Simulation summary

Formula	Space group	Case	Method	Result
TiCo	Cmcm	(001) surface, 7.9 Å film	PBEsol	specific surface energy 2.47 J/m^2
ZrVNi	Amm2	neutral Zr vacancy (next to 5 Ni, 7 V and 4 Zr), 36-atom cell, from the pure elements	PBEsol	formation energy 3.30 eV